Simulation summary

With transition-state theory on ωB97M-V//r²SCAN+rVV10 with a CCSD(T) cluster correction, we obtain for the etch step (*O)SiF3 + HF(g) + iPrOH(g) → *OH + CH3(CH(CH3)(OH))(g) + SiF4(g) (HF breaking the last Si-O back bond, with iPrOH as the proton's relay; once the site has reacted with 1 HF) on hydroxylated low-quartz SiO₂(0001) with 9.7 geminal Si-OH per nm² (1.44 nm² cell) (remark: r2SCAN+rVV10 missed its lab check on barriers) a log10 of the rate constant of crossing the barrier in s⁻¹ (from the adsorbed state, 25 °C) of -10.1, a log10 of the rate constant of crossing the barrier in s⁻¹ (from the adsorbed state, 250 °C) of -1.2 and a log10 of the rate constant of crossing the barrier in s⁻¹ (from the adsorbed state, 600 °C) of 3.6.